DFT results

* copper germanate (CuGeO3) (P2/m), (1 0 -1) surface plane: r2SCAN+U+rVV10 surface energy σ 0.26 J/m^2
* Zn8Al8BiAs7S8 (R3m), (11-20) surface: r2SCAN surface energy σ 0.58 J/m^2
* Ta12Nb12Sn7C12 (P-6m2), (0001) surface plane: r2SCAN surface energy σ 0.34 J/m^2
* Zr3N4 (Cmcm), (023) surface: r2SCAN surface energy σ 1.52 J/m^2
* Nb2W7C8O2 (R3m), (0001) surface: r2SCAN surface energy σ 2.88 J/m^2
* MgAl6SiAs8 (P-42m), (1 1 1) surface plane: r2SCAN (remark: may be polar) surface energy σ 0.94 J/m^2
* Pt2Bi3 (R-3), (0001) surface plane: r2SCAN surface energy σ 0.59 J/m^2
* Ta3Re4Al (I4/mmm), (1 0 2) surface plane: PBEsol surface energy σ 3.48 J/m^2
* CsV4O10 (C2/m), (001) surface: r2SCAN surface energy σ 0.24 J/m^2
* AcNi2B2 (I4/mmm), (103) surface, no spin: PBEsol surface energy σ 1.50 J/m^2
* Ti3Ge (I4/mmm), (1 0 0) surface plane: r2SCAN surface energy σ 1.80 J/m^2
* TaWCN (Pmm2), (1 0 1) surface plane: r2SCAN surface energy σ 3.57 J/m^2
* CaPdCu4 (F-43m), (2 1 1) surface plane: r2SCAN surface energy σ 1.37 J/m^2
* Ag2MgHf3Se8 (R-3m), (01-15) surface: r2SCAN (remark: may be polar) surface energy σ 0.48 J/m^2
* CsCdZn3Ga3Al2Te3Se9 (P1), (110) surface: r2SCAN+rVV10 surface energy σ 0.55 J/m^2
* CoAlO3 (R3c), (10-14) surface plane, without spin polarization: r2SCAN (remark: may be polar) surface energy σ 2.62 J/m^2
* ordered Ni2Ge0.5Si0.5 (P21/m), (1 0 0) surface plane, without spin polarization: r2SCAN surface energy σ 1.60 J/m^2
* ZrTa2N4 (Cmcm), (023) surface: r2SCAN surface energy σ 1.53 J/m^2
* Cr3Mo2O12 (Pbcn), (101) surface: r2SCAN surface energy σ 0.78 J/m^2
* RaTiO3 (P63/mmc), (11-26) surface plane: r2SCAN+rVV10 surface energy σ 1.20 J/m^2
* Hf2Os4AlSb (P4/mmm), (1 0 0) surface plane: r2SCAN (remark: may be polar) surface energy σ 2.41 J/m^2
* indium(I) tetrafluoroborate (InBF4) (Pnma), (0 1 2) surface plane: r2SCAN+rVV10 surface energy σ 0.21 J/m^2
* BaBe3O4 (P-62c), (10-12) surface plane: r2SCAN surface energy σ 1.25 J/m^2
* NaSrCaNF2 (P3m1), (01-12) surface plane: r2SCAN surface energy σ 0.49 J/m^2